Q: What does PBEsol (partly with r2SCAN force constants) + T-matrix and Boltzmann transport give for a Pb(Ga) center in IGZO (R3m, #160) (orientationally averaged, ordered configuration, 1×10²⁰ cm⁻³ defects in the +1 charge state, without scattering by free carriers) (remark: the same calculation in r2SCAN missed its lab check on dopants that give free carriers; the defect's scattering is probably a little low; the real, disordered material conducts heat much less well; probably a little high, from the phonon mesh)?
A: The reduction in lattice thermal conductivity at 300 K is 24 % and the Δ(1/κ) at 300 K is 14 m K/kW.